1T-tantalum diselenide, under -3% of biaxial strain in the (0001) plane / PBE / density of states within about 0.4 eV of the Fermi energy 0.440 states/eV per atom
Cs2 Se3 Si1 in C2/m / PBEsol / lattice parameter a 14.12 Å / lattice parameter b 7.310 Å / unit cell dimension c 10.25 Å / angle β between the conventional lattice vectors a and c 124.9 deg
N4 Nb1 Ti3 in R-3m / LDA / density of states within about 0.4 eV of the Fermi energy 0.398 states/eV per atom
Al1 As2 Ga1 in R3m, Al-site Be (site 2 of 2), 1 in 8 / vdW-DF-cx (remark: doubtful: it includes the strain energy of another functional's geometry) / substitution energy 1.2 eV
lithium bromide (LiBr), (001) film, about 14 Å thick, with Ag for the outermost Li / PBEsol / average distance from each atom to its closest neighbor 2.704 Å / vertical distance between the top and bottom atoms 11.46 Å / distance from a substituent to the closest unsubstituted atom of the slab 2.717 Å
Cd2 O6 Sn1 Ti1 in R3 / PBEsol / electron effective mass m* 0.32 m_e
(110) bcc gold surface, 4.6 Å film / PBEsol / density of states within about 0.2 eV of the Fermi energy 0.334 states/eV per atom
(11-20) Ag1 Se2 Y1 surface in P3m1, 6.2 Å film / LDA / surface energy 0.7 J m⁻²
α-arsenic, neutral interstitial B atom, 32-atom cell, from the pure elements / MACE-MPA-0+D3(BJ) (machine-learned potential) (remark: doubtful: it relaxed to a cell whose proportions differ from the given one's by over 8%) / E$_{form}$ 2.1 eV
SnGe5N8 in Pm / SevenNet-l3i5 (machine-learned potential) / formation energy 0.0 eV/atom
(010) Ge1 Sc2 Se2 Te2 surface in Imm2, 8.5 Å film / PBEsol / surface energy 0.4 J m⁻²
Ga1 Ge1 Mn1 in P4/nmm, Mn-site Ti, 12.5% Ti / vdW-DF-C09 / density of states within about 0.4 eV of the Fermi energy 0.499 states/eV per atom / spin polarisation of the electronic states near the Fermi level 3.55 % / total spin magnetic moment of the cell 15.04 μ_B / maximum local spin moment 2.263 μ_B